* monoclinic hafnium(IV) oxide, complex of a substitutional Nb impurity at the Hf site and a substitutional Mg impurity at the Hf site, charge -1: r2SCAN Bader atomic charge at a single O site (distance to defect centre: 1.2 Å) -1.25 e, Bader atomic charge at a single O site (distance to defect centre: 1.3 Å) -1.20 e, Bader atomic charge at a single O site (distance to defect centre: 2.4 Å) -1.23 e, Bader atomic charge at a single O site (distance to defect centre: 2.5 Å) -1.32 e, mean QTAIM charge q(O) of 2 atoms 2.7 Å from the centre of the defect -1.35 e, mean QTAIM charge q(O) of 2 atoms 3.1 Å from the centre of the defect -1.35 e